{"formula": "amorphous mixed oxide of indium, gallium and zinc in the atomic proportions 2:2:1", "case": "O atom (neighbours Zn at 1.96 Å (which has 4 O), In at 2.04 Å (6 O), In at 2.23 Å (5 O); 2.63 Å from the defect) at interstitial H (charge -1; as H on metal; nearest metals In at 1.8 Å, In at 2.1 Å, Ga at 3.3 Å, Zn at 3.4 Å and In at 3.6 Å)", "xc": "LAK on r2SCAN geometries", "remark": "such values missed their lab check; a learned potential made the glass; usually not the lowest form at this charge", "C_Q (e²qQ/h) of ¹⁷O [MHz]": 5.44, "η (EFG)": 0.66}
{"formula": "a-InGaZnO4 (cooling rate 270 K/ps)", "case": "O atom (bonded to 1 In, 1 Ga and 2 Zn; 3.51 Å from the defect) at an O vacancy (charge 0; the missing O was bonded to 2 In and 2 Zn; nearest metals Zn at 1.7 Å, In at 1.9 Å, In at 2.1 Å, Zn at 2.6 Å and Zn at 3.2 Å)", "xc": "DFT (r2SCAN)", "remark": "such values missed their lab check; a learned potential made the glass", "C_Q (e²qQ/h) of ¹⁷O [MHz]": 2.73, "η (EFG)": 0.22}
{"formula": "amorphous mixed oxide of indium, gallium and zinc in the atomic proportions 1:1:2", "case": "O atom (bonded to 2 Ga and 1 Zn at 1.86 to 1.92 Å), quenched structure 4, no defects", "xc": "DFT (r2SCAN)", "remark": "such values missed their lab check; a learned potential made the glass", "C_Q (e²qQ/h) of ¹⁷O [MHz]": 3.56, "η (EFG)": 0.74}
{"formula": "amorphous mixed oxide of indium, gallium and zinc in the atomic proportions 5:1:6", "case": "O atom (bonded to 2 In and 2 Zn; 3.49 Å from the defect) at an O vacancy (charge 0; the missing O was bonded to 3 In and 1 Zn; nearest metals In at 1.5 Å, Zn at 1.8 Å, In at 2.3 Å, In at 2.9 Å and Zn at 3.3 Å)", "xc": "HSE06 on r2SCAN geometries", "remark": "such values missed their lab check; a learned potential made the glass", "C_Q (e²qQ/h) of ¹⁷O [MHz]": 2.97}
{"formula": "amorphous mixed oxide of indium, gallium and zinc in the atomic proportions 2:1:1", "case": "O atom (bonded to 2 In and 2 Zn; 3.72 Å from the defect) at an O vacancy holding two H (charge +2; as one H on metal and a hydroxyl; the missing O was bonded to 4 In; nearest metals In at 2.0 Å, In at 2.3 Å, In at 2.4 Å, In at 2.7 Å and In at 3.6 Å)", "xc": "LAK on r2SCAN geometries", "remark": "such values missed their lab check; a learned potential made the glass", "C_Q (e²qQ/h) of ¹⁷O [MHz]": -2.58}
{"formula": "amorphous mixed oxide of indium, gallium and zinc in the atomic proportions 1:1:4", "case": "O atom (bonded to 1 In, 1 Ga and 1 Zn; 3.76 Å from the defect) at an O vacancy holding one H (charge +1; as H on metal; the missing O was bonded to 1 Ga and 2 Zn; nearest metals Ga at 1.7 Å, Zn at 1.9 Å, Zn at 2.9 Å, Ga at 3.4 Å and Zn at 3.4 Å)", "xc": "LAK on r2SCAN geometries", "remark": "such values missed their lab check; a learned potential made the glass", "C_Q (e²qQ/h) of ¹⁷O [MHz]": 4.73}
{"formula": "amorphous mixed oxide of indium, gallium and zinc in the atomic proportions 3:1:2", "case": "O atom (bonded to 2 In and 2 Zn at 2.05 to 2.16 Å), quenched structure 7, no defects", "xc": "HSE06 on r2SCAN geometries", "remark": "such values missed their lab check; a learned potential made the glass", "C_Q (e²qQ/h) of ¹⁷O [MHz]": -3.21}
{"formula": "amorphous-phase Ga2O3", "case": "O atom (bonded to 4 Ga; to 3 Ga without the defect; 2.72 Å from the defect) at an O vacancy holding one H (charge +1; as H on metal; the missing O was bonded to 3 Ga; nearest metals Ga at 1.7 Å, Ga at 1.8 Å, Ga at 2.4 Å, Ga at 3.0 Å and Ga at 3.1 Å)", "xc": "DFT (r2SCAN)", "remark": "such values missed their lab check; a learned potential made the glass; includes a lasting rearrangement of the glass", "C_Q (e²qQ/h) of ¹⁷O [MHz]": 3.20, "η (EFG)": 0.72}